First-principles data

bare Cu(110) substrate, ordered monolayer of the carboxylic acid C5H10O2 (R-COOH → RCOO* + ½ H2, R = butyl), 1-molecule cell, 5.58 molecules/nm²
functional: rev-vdW-DF2
remark: not checked against measurements
work function of the surface without the monolayer: 4.74 eV

bare Pd(111) substrate, ordered monolayer of the thiol C8H18S (R-SH → RS* + ½ H2, R = octyl), 1-molecule cell, 3.81 molecules/nm²
functional: optB88-vdW on rev-vdW-DF2 geometries
remark: not checked against measurements; r2SCAN+rVV10's magnetism here may be an artefact; noisy by about 0.05 eV
work function of the surface without the monolayer: 5.60 eV

bare Rh(111) substrate, ordered monolayer of the phosphonic acid C11H25O3P (R-PO(OH)2 → RPO3H* + ½ H2, R = undecyl), 1-molecule cell, 3.22 molecules/nm²
functional: optB88-vdW on rev-vdW-DF2 geometries
remark: not checked against measurements; noisy by about 0.05 eV
work function of the surface without the monolayer: 5.47 eV

bare Al(111) substrate, ordered monolayer of the carboxylic acid C12H24O2 (R-COOH → RCOO* + ½ H2, R = undecyl), 1-molecule cell, 4.84 molecules/nm²
functional: optB88-vdW on rev-vdW-DF2 geometries
remark: not checked against measurements; noisy by about 0.05 eV
work function of the surface without the monolayer: 4.26 eV

bare Ir(111) substrate, ordered monolayer of the amine C12H27N (R-NH2 → RNH2*, R = dodecyl), 1-molecule cell, 5.24 molecules/nm²
functional: r2SCAN+rVV10 on rev-vdW-DF2 geometries
remark: not checked against measurements
work function of the surface without the monolayer: 5.64 eV

bare Ta(110), ordered monolayer of the alkyne C10H18 (R-C≡CH → RCC* + ½ H2, R = octyl), 5.21 molecules per nm², 2 per cell
functional: optB88-vdW on rev-vdW-DF2 geometries
remark: not checked against measurements; noisy by about 0.05 eV
work function of the surface without the monolayer: 4.99 eV

bare Pt(111) substrate, ordered monolayer of the alkyne C20H38 (R-C≡CH → RCC* + ½ H2, R = octadecyl), 2-molecule cell, 4.28 molecules/nm²
functional: rev-vdW-DF2
remark: not checked against measurements
work function of the surface without the monolayer: 5.98 eV

bare θ-TaN(0001), ending in Ta, ordered monolayer of the thiol C6H6S (R-SH → RS* + ½ H2, R = phenyl), 3.84 molecules per nm², 2 per cell
functional: rev-vdW-DF2
remark: not checked against measurements
work function of the surface without the monolayer: 5.28 eV

clean (110) facet of RuAl, ordered monolayer of the amine C10H6F17N (R-NH2 → RNH2*, R = 1H,1H,2H,2H-perfluorodecyl), 2-molecule cell, 3.19 molecules/nm²
functional: optB88-vdW on rev-vdW-DF2 geometries
remark: not checked against measurements; r2SCAN+rVV10's magnetism here may be an artefact; noisy by about 0.05 eV
work function of the surface without the monolayer: 4.92 eV

bare RuO2(110), ordered monolayer of the carboxylic acid C5H10O2 (R-COOH → RCOO* + H*, R = butyl, H* on a surface anion), 5.1 molecules per nm², 2 per cell
functional: rev-vdW-DF2
remark: not checked against measurements; r2SCAN+rVV10's magnetism here may be an artefact
work function of the surface without the monolayer: 5.68 eV